DFT results

## clean (0001) surface of ruthenium, reaction CoCp2 → C10H9Co* + H* (by C-H scission; CoCp2 = bis(cyclopentadienyl)cobalt), supercell area of 1.01 nm²
RPBE//r²SCAN+rVV10 results
remark: not checked against measurements
energy change of reaction from isolated reactants to adsorbed products: -0.53 eV

## the reaction SiHI* → SiH* + I* on Mo(321)
r²SCAN+rVV10//rev-vdW-DF2 results
remark: not checked against measurements
energy of reaction with all species adsorbed separately: -2.23 eV

## clean (110) surface of tungsten, reaction Mo(CO)6 → Mo(CO)5* + CO* at a full inhibitor layer of bis(dimethylamino)dimethylsilane (bound by SiMe2(NMe2)2 → SiC4H12N* + C2H6N*; 1.3 per nm²), less one molecule per cell,, supercell area of 1.48 nm²
optB88-vdW//r²SCAN+rVV10 results
remark: not checked against measurements
energy change of reaction from isolated reactants to adsorbed products: -4.73 eV

## surface reaction cyclo[CCCH₂CH₂CCHCH₂CH](ads) → cyclo[CCCH₂CH₂CCCH₂CH](ads) + H(ads) on Rh(211)
rev-vdW-DF2 results
remark: not checked against measurements
energy of reaction with all species adsorbed separately: -0.66 eV

## F-terminated Si(100)-(2×1) (one F per dimer atom), etch step (*Si)2SnF2 + F2(g) → (*Si)SnF3 + *SiF (F2 breaking the Sn-Si back bond; once the site has reacted with 1 F2; Sn in place of the reacting Si atom), in-plane cell area of 1.18 nm²
HSE06-D3(BJ)//r²SCAN+rVV10 results
remark: not checked against measurements
energy of the product state with respect to the non-interacting reactants: -6.15 eV

## MoOI₄(ads) → MoI₄(ads) + O(ads) on tetragonal MoSi₂(110) (Mo/Si termination)
r²SCAN+rVV10//rev-vdW-DF2 results
remark: this method puts whole depositions too far uphill
energy of reaction with all species adsorbed separately: -0.80 eV

## the reaction CH2CHC* + O* → CH2CC* + OH* on Ir(211)
rev-vdW-DF2 results
remark: not checked against measurements
energy of reaction with all species adsorbed separately: -0.09 eV

## clean (111) surface of copper, reaction [C6H6N]* + HfCp2Cl2 → Cl* + [C6H6N]Hf(C5H5)2Cl (HfCp2Cl2 = dichlorobis(cyclopentadienyl)hafnium) at a full inhibitor layer of aniline (bound by aniline → C6H6N* + ½ H2; 5.4 per nm²), supercell area of 1.48 nm²
rev-vdW-DF2//r²SCAN+rVV10 results
remark: not checked against measurements; a surface atom is drawn up, over an unknown barrier
energy change of reaction from isolated reactants to adsorbed products: 0.36 eV
energy of the separated products relative to the separated reactants: 1.44 eV

## a-SiO₂ surface terminated by 4.1 Si-CH₃ nm⁻², reaction RuO4 → RuO4 (which only trades O with the surface, and is left with no bond to it), supercell area of 1.45 nm²
ωB97M-V//r²SCAN+rVV10 results
remark: not checked against measurements; a product has no bond to the surface, and might desorb; may include the release of crowding strain; one patch of a glass that a learned potential made; other bonds change too; the slab may have a lower form
energy change of reaction from isolated reactants to adsorbed products: -0.33 eV